1. Ca6VO8 (I4/mmm): r2SCAN+U shifted to the HSE06 gap ordinary refractive index at 589 nm 1.90, index of refraction along c at a wavelength of 589 nm 1.88
2. CaSb2F8 (C2/m, monoclinic): r2SCAN+rVV10 shifted to the HSE06 gap index of refraction at 589 nm for light polarized 16° from the c-axis 1.60, b-axis refractive index at 589 nm 1.67, refractive index at 589 nm for light polarized at 33° to a 1.68
3. Ba8As5F (I-4, tetragonal): r2SCAN+rVV10 shifted to the HSE06 gap ordinary refractive index at 589 nm 3.61, index of refraction along c at a wavelength of 589 nm 3.63
4. Pb2MnSnBr8 (P2/m, monoclinic): r2SCAN+U+rVV10 shifted to the HSE06 gap index of refraction at 589 nm for light polarized 45° from the c-axis 2.31, b-axis refractive index at 589 nm 2.35, refractive index at 589 nm for light polarized at 44° to a 2.38
5. C17H16OS (P-1, triclinic): r2SCAN+rVV10 shifted to the HSE06 gap index of refraction at 589 nm for light polarized 28° from the c-axis 1.74, index of refraction at 47° to the b-axis for a wavelength of 589 nm 1.78, refractive index at 589 nm for light polarized at 43° to a 1.92
6. TlNpO4 (C2/c, monoclinic): r2SCAN shifted to the HSE06 gap index of refraction at 589 nm for light polarized 37° from the c-axis 2.19, b-axis refractive index at 589 nm 2.35, refractive index at 589 nm for light polarized at 20° to a 2.42
7. CeAsO3 (P21/m): r2SCAN+U shifted to the HSE06 gap index of refraction at 589 nm for light polarized 6° from the c-axis 2.06, b-axis refractive index at 589 nm 2.08, refractive index (589 nm, nearly ⊥ bc plane) 2.11
8. CuNb2O6 (C2/m, monoclinic): r2SCAN shifted to the HSE06 gap b-axis refractive index at 589 nm 2.06, index of refraction at 589 nm for light polarized 4° from the c-axis 2.10, refractive index (589 nm, nearly ⊥ bc plane) 2.23
9. NaBaUCl6 (P-31c, trigonal): r2SCAN+U shifted to the HSE06 gap ordinary refractive index at 589 nm 1.71, index of refraction along c at a wavelength of 589 nm 1.70
10. Mg3ReN4 (Pmn2_1, orthorhombic): r2SCAN shifted to the HSE06 gap na(589 nm) 1.29, b-axis refractive index at 589 nm 1.69, index of refraction along c at a wavelength of 589 nm 1.86
11. LiPa2UO8 (F222, orthorhombic): r2SCAN shifted to the HSE06 gap na(589 nm) 2.27, b-axis refractive index at 589 nm 2.21, index of refraction along c at a wavelength of 589 nm 2.23
12. C9H15ClN2O3 (P21): r2SCAN+rVV10 shifted to the HSE06 gap refractive index at 589 nm for light polarized at 23° to a 1.59, b-axis refractive index at 589 nm 1.70, index of refraction at 589 nm for light polarized 38° from the c-axis 1.79
13. KLi3O2 (P21/c): r2SCAN shifted to the HSE06 gap index of refraction along c at a wavelength of 589 nm 1.64, b-axis refractive index at 589 nm 1.65, na(589 nm) 1.72
14. Lu2TiO5 (Cmcm): r2SCAN shifted to the HSE06 gap na(589 nm) 1.99, b-axis refractive index at 589 nm 2.03, index of refraction along c at a wavelength of 589 nm 2.04
15. CsErVBr6 (P312): r2SCAN+U+rVV10 shifted to the HSE06 gap ordinary refractive index at 589 nm 1.77, index of refraction along c at a wavelength of 589 nm 1.75
16. SrGdCuSe2S (Cmcm, orthorhombic): r2SCAN shifted to the HSE06 gap na(589 nm) 2.79, b-axis refractive index at 589 nm 2.70, index of refraction along c at a wavelength of 589 nm 2.75
17. RaPb2Se3 (Immm, orthorhombic): r2SCAN shifted to the HSE06 gap with spin–orbit coupling na(589 nm) 4.25, b-axis refractive index at 589 nm 4.27, index of refraction along c at a wavelength of 589 nm 3.94
18. AgCrTiS4 (Cm, monoclinic): r2SCAN shifted to the HSE06 gap b-axis refractive index at 589 nm 3.22, refractive index at 589 nm for light polarized at 53° to a 3.34, index of refraction at 589 nm for light polarized 28° from the c-axis 4.17
19. Tl3TcF7 (Cm, monoclinic): r2SCAN+rVV10 shifted to the HSE06 gap refractive index n at 589 nm for polarisation normal to (100) 1.81, b-axis refractive index at 589 nm 1.86, index of refraction along c at a wavelength of 589 nm 1.89
20. Cs2Mn(SO4)2·6H2O (P21/c): r2SCAN+U shifted to the HSE06 gap refractive index at 589 nm for light polarized at 31° to a 1.52, b-axis refractive index at 589 nm 1.53, index of refraction at 589 nm for light polarized 14° from the c-axis 1.53 [lab value: refractive index 1.5046 (single crystal, at 434 nm, least principal value)]
21. PdTeO3 (C2/m, monoclinic): r2SCAN+rVV10 shifted to the HSE06 gap index of refraction at 589 nm for light polarized 5° from the c-axis 2.54, refractive index (589 nm, nearly ⊥ bc plane) 2.74, b-axis refractive index at 589 nm 2.84
22. Rb3(CO3)F (R-3c, rhombohedral): r2SCAN shifted to the HSE06 gap ordinary refractive index at 589 nm 1.56, index of refraction along c at a wavelength of 589 nm 1.48
23. Ba2Ag2SeS2 (C2/m, monoclinic): r2SCAN+rVV10 shifted to the HSE06 gap index of refraction at 589 nm for light polarized 53° from the c-axis 2.62, refractive index at 589 nm for light polarized at 36° to a 2.81, b-axis refractive index at 589 nm 2.82
24. LiBe2AlSe4 (I-42m): r2SCAN shifted to the HSE06 gap ordinary refractive index at 589 nm 2.37, index of refraction along c at a wavelength of 589 nm 2.39